compound & case & theory & remark & lowest-energy charge state with the Fermi level at the valence-band maximum of orthorhombic Hf0.5Zr0.5O2 [e] & lowest-energy charge state with the Fermi level at the conduction-band minimum of orthorhombic Hf0.5Zr0.5O2 [e] \\
\hline
an O vacancy with 2 La in place of Hf and Zr beside it near the interface of orthorhombic Hf0.5Zr0.5O2(100) on amorphous Al2O3 & 0.0 Å into the amorphous Al2O3 from interface 1 & r2SCAN & one site in one model; shallow levels aren't counted & 0.00 & -2 \\